Computed values

When YAl2Sn2 [Cmcm] is calculated with DFT (r2SCAN), the nearest neighbours (Al–Al) is 2.72 Å, the nearest neighbours (Al–Sn) is 2.97 Å, the nearest neighbours (Sn–Sn) is 3.10 Å and the nearest neighbours (Y–Sn) is 3.12 Å.
When BaMgS2 [P4/nmm] is calculated with r2SCAN+rVV10, the nearest neighbours (Mg–S) is 2.40 Å and the nearest neighbours (Ba–S) is 3.06 Å.
We ran DFT (r2SCAN) on NbV6W [Amm2, orthorhombic] and found that its nearest neighbours (V–V) is 2.58 Å, its nearest neighbours (V–W) is 2.61 Å and its nearest neighbours (Nb–V) is 2.63 Å.
We ran DFT (r2SCAN) on Y2Ta4In3C3 [C2/c, monoclinic] and found that its nearest neighbours (Ta–C) is 2.15 Å, its nearest neighbours (Y–C) is 2.51 Å and its nearest neighbours (In–In) is 2.92 Å.
We ran DFT (r2SCAN) on Li4Yb3Ge2N6 [C2/m, monoclinic] and found that its nearest neighbours (Ge–N) is 1.82 Å, its nearest neighbours (Li–N) is 1.94 Å and its nearest neighbours (Yb–N) is 2.41 Å.
We ran r2SCAN+rVV10 on Tl2NbBr6 [P21/c, monoclinic] and found that its nearest neighbours (Nb–Br) is 2.54 Å and its nearest neighbours (Tl–Br) is 3.30 Å.
We ran r2SCAN+rVV10 on Y4MnSe7 [Cm, monoclinic] and found that its nearest neighbours (Mn–Se) is 2.63 Å and its nearest neighbours (Y–Se) is 2.77 Å.
When Sr4CuFe3O12 [Im-3m, cubic] is calculated with r2SCAN+U, the nearest neighbours (Fe–O) is 1.86 Å, the nearest neighbours (Cu–O) is 1.99 Å and the nearest neighbours (Sr–O) is 2.72 Å.
When Zr5CuAl2 [Pbam, orthorhombic] is calculated with DFT (r2SCAN), the nearest neighbours (Zr–Cu) is 2.77 Å and the nearest neighbours (Zr–Al) is 2.89 Å.
We ran r2SCAN+rVV10 on SrAuCrTe3 [P21/m] and found that its nearest neighbours (Cr–Te) is 2.75 Å, its nearest neighbours (Au–Te) is 2.77 Å and its nearest neighbours (Sr–Au) is 3.35 Å.
We ran r2SCAN+rVV10 on C28H36N2O4S2 [P-1, triclinic] and found that its nearest neighbours (C–H) is 1.08 Å, its nearest neighbours (C–O) is 1.21 Å, its nearest neighbours (C–C) is 1.36 Å, its nearest neighbours (C–N) is 1.39 Å and its nearest neighbours (C–S) is 1.71 Å.
When Fe2Pd8Si [C2/m, monoclinic] is calculated with DFT (r2SCAN), the nearest neighbours (Pd–Si) is 2.42 Å and the nearest neighbours (Fe–Pd) is 2.46 Å.
We ran DFT (r2SCAN) on Zr4Bi2AsP [P-3m1, trigonal] and found that its nearest neighbours (Zr–P) is 2.62 Å, its nearest neighbours (Zr–As) is 2.68 Å and its nearest neighbours (Zr–Bi) is 3.02 Å.
We ran DFT (r2SCAN) on SrPdPtGa5 [Imm2, orthorhombic] and found that its nearest neighbours (Pd–Ga) is 2.39 Å, its nearest neighbours (Pt–Ga) is 2.42 Å and its nearest neighbours (Sr–Pt) is 3.35 Å.
We ran DFT (r2SCAN) on ScZnIn [P63/mmc, hexagonal] and found that its nearest neighbours (Zn–In) is 2.64 Å, its nearest neighbours (Sc–Zn) is 3.04 Å and its nearest neighbours (Sc–In) is 3.07 Å.
We ran DFT (r2SCAN) on Pd9Zn2Bi [P4/mmm] and found that its nearest neighbours (Pd–Zn) is 2.71 Å, its nearest neighbours (Pd–Pd) is 2.72 Å and its nearest neighbours (Pd–Bi) is 2.81 Å.
When ErBiI6 [C2, monoclinic] is calculated with r2SCAN+rVV10, the nearest neighbours (Er–I) is 3.00 Å and the nearest neighbours (Bi–I) is 3.08 Å.
When Y2SeI2 [R-3m, rhombohedral] is calculated with r2SCAN+rVV10, the nearest neighbours (Y–Se) is 2.82 Å and the nearest neighbours (Y–I) is 3.13 Å.
When Ho2CuB4O10 [P21/c, monoclinic] is calculated with r2SCAN+U, the nearest neighbours (B–O) is 1.41 Å, the nearest neighbours (Cu–O) is 1.94 Å and the nearest neighbours (Ho–O) is 2.20 Å.
We ran DFT (r2SCAN) on Ta3NiC [Cmcm, orthorhombic] and found that its nearest neighbours (Ta–C) is 2.17 Å and its nearest neighbours (Ta–Ni) is 2.53 Å.
When C9H14Cl4 [P-1, triclinic] is calculated with r2SCAN+rVV10, the nearest neighbours (C–H) is 1.09 Å, the nearest neighbours (C–C) is 1.51 Å and the nearest neighbours (C–Cl) is 1.79 Å.
When Ag2Au3Al [Cmmm, orthorhombic] is calculated with DFT (r2SCAN), the nearest neighbours (Au–Al) is 2.69 Å and the nearest neighbours (Ag–Au) is 2.79 Å.
When PtRh5S8 [F-43m] is calculated with DFT (r2SCAN), the nearest neighbours (Rh–S) is 2.27 Å and the nearest neighbours (Pt–S) is 2.30 Å.
We ran DFT (r2SCAN) on SrNdAgS3 [C2/m, monoclinic] and found that its nearest neighbours (Ag–S) is 2.55 Å, its nearest neighbours (Nd–S) is 2.83 Å and its nearest neighbours (Sr–S) is 3.03 Å.
When Sc2Zr2SbAs [I4mm, tetragonal] is calculated with DFT (r2SCAN), the nearest neighbours (Sc–As) is 2.79 Å, the nearest neighbours (Zr–Zr) is 2.87 Å and the nearest neighbours (Sc–Sb) is 2.90 Å.
We ran DFT (r2SCAN) on Sc6NbIn5 [Cmmm] and found that its nearest neighbours (Sc–In) is 2.91 Å and its nearest neighbours (Sc–Nb) is 2.98 Å.
We ran DFT (r2SCAN) on Cs2Sb3O(PO4)3 [P-1, triclinic] and found that its nearest neighbours (P–O) is 1.50 Å, its nearest neighbours (Sb–O) is 1.96 Å and its nearest neighbours (Cs–O) is 3.01 Å.
When BiSn2S4 [R-3m, rhombohedral] is calculated with r2SCAN+rVV10, the nearest neighbours (Sn–S) is 2.63 Å and the nearest neighbours (Bi–S) is 2.83 Å.
When In5Ga4Sn2 [C2/m, monoclinic] is calculated with DFT (r2SCAN), the nearest neighbours (Ga–Ga) is 2.67 Å, the nearest neighbours (Ga–Sn) is 2.77 Å, the nearest neighbours (In–Ga) is 2.86 Å and the nearest neighbours (In–In) is 3.07 Å.
We ran DFT (r2SCAN) on Y3Cu2Ga [P4/mmm, tetragonal] and found that its nearest neighbours (Y–Cu) is 3.00 Å and its nearest neighbours (Y–Ga) is 3.08 Å.
We ran DFT (r2SCAN) on BiCd(BF4)F6 [P21/c] and found that its nearest neighbours (B–F) is 1.40 Å, its nearest neighbours (Bi–F) is 1.97 Å and its nearest neighbours (Cd–F) is 2.27 Å.
When TiNbSi [Pnma, orthorhombic] is calculated with DFT (r2SCAN), the nearest neighbours (Nb–Si) is 2.56 Å and the nearest neighbours (Ti–Si) is 2.63 Å.